Simulation summary

formula  space group  case  functional  remark  result
SnGe2  P-3m1  -  r²SCAN+SOC  -  electronic DOS in a window of about ±0.2 eV centered on the Fermi energy 0.031 states/eV per atom
Ge1 P1 Ru2 Y1  I4mm  -  PET-OMat-S (machine-learned potential)  without LO-TO splitting  top zone-centre optical mode 358 cm-1
La1 Li3 P2  P-3m1  -  HSE  -  calculated VBM–CBM gap 1.0 eV
Pt1 V1  P21/m  -  HSE  -  calculated VBM–CBM gap 0.0 eV
K2Sn2Se5O  P1  -  r²SCAN  -  εs 12
Ag1 Ga1 P2 S6  C2  -  HLE17  -  calculated VBM–CBM gap 1.6 eV
Pb3HgSe2Te2  R-3m  -  GGA-PBEsol  doubtful: the gap is so narrow that the bands may be inverted  hole conductivity effective mass (directional harmonic mean) 1.240 m0
D022 TaPt3  I4/mmm  -  TM  -  E_f -0.7 eV per atom
Cu4 Pd1 Sn1  F-43m  -  HSE  doubtful: it includes the strain energy of another functional's geometry  E_f -0.1 eV per atom
Fe1 Pd1 Pt1 Ta1  I-4m2  biaxially strained by +1% in the (001) plane  r²SCAN  -  lattice parameter a 3.895 Å; cell parameter along the c axis 7.871 Å; calculated density 14.97 g cm⁻³; mean NN distance 2.754 Å; shortest Fe–X distance (X in the first shell) 2.754 Å; longest Fe bond length in the first coordination shell 2.769 Å
O1 Si1 Sr3  Imma  -  MACE-MPA-0 (machine-learned potential)  -  G_VRH 31.83 GPa; aggregate Young's modulus Y (VRH) 78.83 GPa; largest normal-mode wavenumber at the simulation cell's Brillouin-zone center 310.3 cm-1; Poisson's ratio νH in the Hill approximation 0.238; vL (polycrystal) 4.822 km s⁻¹; polycrystalline transverse sound velocity 2.826 km s⁻¹
Co3 Ga4 Ge4 Ni1  I-42m  -  HSE  not the ground state  calculated VBM–CBM gap 0.0 eV
Cd1 Nb1 Pt2  P4/mmm  -  r²SCAN+rVV10  -  E_f -0.6 eV per atom
Si1 Sr1 Zn1  P63/mmc  -  GGA-PBEsol  -  electronic DOS in a window of about ±0.2 eV centered on the Fermi energy 0.243 states/eV per atom
Cd1 S2 Sn1  P3m1  same cell size and shape as SnHgS2  AM05  -  electronic DOS in a window of about ±0.2 eV centered on the Fermi energy 0.249 states/eV per atom
Br1 Ca1 P1 Sr1  R3m  -  GGA-PBEsol  -  calculated VBM–CBM gap 1.4 eV